Q: What does r2SCAN give for B2 Fe1 Ta1 W1 in Cmmm, no. 65?
A: The net magnetization is 0.00 μB per atom.

Q: What does r2SCAN give for B3 Cr5 Re1 in Ima2, no. 46?
A: The net magnetization is 0.02 μB per atom.

Q: What does HSE06 give for matlockite-type BaIF in P4/nmm?
A: The net magnetization is 0.00 μB per atom.

Q: What does r2SCAN give for V2CN in R-3m?
A: The net magnetization is 0.00 μB per atom.

Q: What does PBEsol give for Fe3 O10 Rb2 U2 in P1, no. 1 (remark: the magnetic order is undecided)?
A: The net magnetization is 0.23 μB per atom.

Q: What does r2SCAN+U give for Mn1 O8 P2 Sr1 in P-3, no. 147 (remark: the magnetic order is undecided)?
A: The net magnetization is 0.25 μB per atom.

Task: estimate the HSEsol result for Ba2ZrSnO6 in P-3m1.
Answer: net magnetization 0.00 μB per atom

Q: What does r2SCAN give for Dy1 Na1 S2 in R-3m, no. 166 (remark: 4f moments left out)?
A: The net magnetization is 0.00 μB per atom.

Task: estimate the r2SCAN result for wurtzite MnN.
Answer: net magnetization 0.00 μB per atom

Q: What does PBE give for Co2 Nb1 Sb2 V1 in I-42d, no. 122?
A: The net magnetization is 0.33 μB per atom.

Q: What does PBE give for C5 Ho1 Ta4 in C2/m, no. 12 (remark: 4f moments left out)?
A: The net magnetization is 0.00 μB per atom.

Q: What does r2SCAN+rVV10 give for Bi3 K3 Tl2 in Cmcm, no. 63?
A: The net magnetization is 0.00 μB per atom.

Q: What does PBE give for B6 Nb1 Ta2 in P6/mmm, no. 191?
A: The net magnetization is 0.00 μB per atom.

Q: What does r2SCAN give for Al2 In1 Lu2 in P4/mbm, no. 127?
A: The net magnetization is 0.00 μB per atom.

Task: estimate the r2SCANh result for K1 Li1 Mo1 O4 in P6_3, no. 173.
Answer: net magnetization 0.00 μB per atom

Q: What does r2SCAN give for Cd4 Na1 Sb3 in R-3m, no. 166?
A: The net magnetization is 0.00 μB per atom.